Crystal & Case & Method & Remark & Result \\
\hline
cyclo[C(CCH)CHCHCHCHCH] surface species on molybdenum (110) & - & detailed balance with unit sticking on optB88-vdW//rev-vdW-DF2 & the same calculation in rev-vdW-DF2 missed its lab check on binding energies & log10 of the thermal desorption rate constant k$_{des}$ in s⁻¹ at 200 °C -36.5; log10 of the thermal desorption rate constant k$_{des}$ in s⁻¹ at 300 °C -26.7; log10 of the thermal desorption rate constant k$_{des}$ in s⁻¹ at 400 °C -19.9 \\
reaction 2 Ni(dmap)2(g) + SiH3CH3(g) → Ni2Si(s) + 4 CH3N(CH3)CH2C(CH3)O(g) + 3 H2(g) + CH4(g) & dmap: 1-dimethylamino-2-propoxide & optB88-vdW//rev-vdW-DF2 & this method missed its lab check, putting depositions too far uphill & electronic reaction energy ΔE$_{r}$ 0.42 eV; reaction free energy at 200 °C with each gas at 1 bar -4.49 eV; reaction free energy at 300 °C with each gas at 1 bar -5.38 eV; reaction free energy at 400 °C with each gas at 1 bar -6.27 eV \\